We ran r2SCAN+rVV10 on IrS<sub>4</sub> (space group P2<sub>1</sub>/c, #14) (at 600 kelvin) and found that its phonon frequency below which 50% of the heat is carried for a grain size of 100 nm is 58 cm-1 and its phonon frequency below which 90% of the heat is carried for a grain size of 100 nm is 121 cm-1.
We ran r2SCAN on ZnV<sub>2</sub>O<sub>6</sub> (space group Pbcn, #60) (at 600 kelvin) and found that its 100 × F<sub>cubic</sub>/F<sub>harmonic</sub> at classical thermal displacements is 21, its Γ<sub>4ph</sub> as a percentage of Γ<sub>total</sub> for heat-carrying phonons is 14 and its 100 × κ<sub>C</sub>/(κ<sub>P</sub> + κ<sub>C</sub>) is 47.
We ran r2SCAN+SOC on electron carriers in orthorhombic SiAs<sub>2</sub> and found that its peak thermoelectric power factor per relaxation time at room temperature for a thermopower magnitude of 100 μV/K or more is 12 ×10¹⁰ W/(m K² s).
We ran r2SCAN on pyrochlore Tb<sub>2</sub>Ti<sub>2</sub>O<sub>7</sub> and found that its V/N is 11.8 A^3/atom.